Computed values

Formula & System & Functional & Remark & Result \\
\hline
layered h-AlN (constrained flat) with 8.33% La on the cation sublattice and the dopants successively filling adjacent c-planes & fully relaxed Al$_{44}$La$_4$N$_{48}$ supercell & r2SCAN+rVV10 & - & mean Bader charge of Al 2.51 e; mean Bader charge of La 1.75 e; mean Bader charge of N -2.44 e \\
AlN, layered hexagonal, buckling suppressed by constraint, Y dopant on 4.17% of cation sites & zero stress, one Al$_{46}$Y$_2$N$_{48}$ special quasirandom structure (SQS) & r2SCAN+rVV10 & - & mean Bader charge of Al 2.52 e; mean Bader charge of Y 1.95 e; mean Bader charge of N -2.50 e \\
layered hexagonal (held flat) Al0.67Sc0.33N with In on 8.33% of the cation sites & stress-free, one quasi-random Al28Sc16In4N48 cell & r2SCAN+rVV10 & - & mean Bader charge of Al 2.51 e; mean Bader charge of Sc 1.88 e; mean Bader charge of In 1.60 e; mean Bader charge of N -2.22 e \\
wurtzite-structure AlN containing 4.17 at.% strontium and 4.17 at.% tin relative to total cations & zero stress, one Al$_{44}$Sr$_2$Sn$_2$N$_{48}$ special quasirandom structure (SQS) & r2SCAN+rVV10 & - & mean Bader charge of Al 2.50 e; mean Bader charge of Sr 1.40 e; mean Bader charge of Sn 2.05 e; mean Bader charge of N -2.43 e \\
(Zn, Hf) co-doped layered hexagonal AlN with 8.33% Zn and 8.33% Hf on the cation sites, layers held flat & zero stress, one Al$_{40}$Zn$_4$Hf$_4$N$_{48}$ special quasirandom structure (SQS) & r2SCAN+rVV10 & - & mean Bader charge of Al 2.52 e; mean Bader charge of Zn 1.15 e; mean Bader charge of Hf 2.35 e; mean Bader charge of N -2.39 e \\
layered hexagonal AlN, held flat & +1% biaxial strain relative to the wurtzite phase's (0001) plane & r2SCAN+rVV10 & - & mean Bader charge of Al 2.53 e; mean Bader charge of N -2.53 e \\
Al-doped, O-deficient tetragonal ZrO$_2$ (P42/nmc) with Al on 6.25% of cation sites and compensating vacancies on 1.56% of O sites & polar-phase (111) in-plane lattice, ε$_∥$ = +3%, this phase in its lowest-energy epitaxial orientation, single quasirandom Zr$_{30}$Al$_2$O$_{63}$ supercell & r2SCAN+rVV10 & the tetragonal cell is distorted, and is tetragonal only on average & mean Bader charge of Al 2.59 e; mean Bader charge of Zr 2.69 e; mean Bader charge of O -1.36 e \\
Zn+V co-substituted rocksalt AlN (cation-site fractions: 4.17% Zn, 2.08% V) & zero stress, one Al$_{45}$Zn$_2$VN$_{48}$ special quasirandom structure (SQS) & r2SCAN+rVV10 & - & mean Bader charge of Al 2.54 e; mean Bader charge of V 2.08 e; mean Bader charge of Zn 1.22 e; mean Bader charge of N -2.48 e \\
Al$_{0.83}$Sc$_{0.17}$N, layered hexagonal, buckling suppressed by constraint, Gd dopant on 16.7% of cation sites & zero stress, one Al$_{32}$Sc$_8$Gd$_8$N$_{48}$ special quasirandom structure (SQS) & r2SCAN+rVV10 & - & mean Bader charge of Al 2.50 e; mean Bader charge of Gd 1.85 e; mean Bader charge of Sc 1.89 e; mean Bader charge of N -2.29 e \\
Al$_{0.67}$Sc$_{0.33}$N in the flat-layer P6_3/mmc-type hexagonal structure (planarity imposed), cation sites 18.8% occupied by Ti and 6.25% vacant for charge neutrality & zero stress, one Al$_{20}$Sc$_{16}$Ti$_9$N$_{48}$ special quasirandom structure (SQS) & r2SCAN+rVV10 & - & mean Bader charge of Al 2.51 e; mean Bader charge of Sc 1.88 e; mean Bader charge of Ti 2.05 e; mean Bader charge of N -2.06 e \\
antipolar orthorhombic (Pbca) HfO$_2$ doped with 18.8 cat.% Al, charge-compensated by oxygen vacancies on 4.69% of the O sites & zero stress, one Hf$_{26}$Al$_6$O$_{61}$ special quasirandom structure (SQS) & r2SCAN+rVV10 & - & mean Bader charge of Al 2.58 e; mean Bader charge of Hf 2.72 e; mean Bader charge of O -1.41 e \\
layered hexagonal (held flat) AlN with Yb on 16.7% of the cation sites & stress-free, one quasi-random Al40Yb8N48 cell & r2SCAN+rVV10 & - & mean Bader charge of Al 2.51 e; mean Bader charge of Yb 1.91 e; mean Bader charge of N -2.41 e \\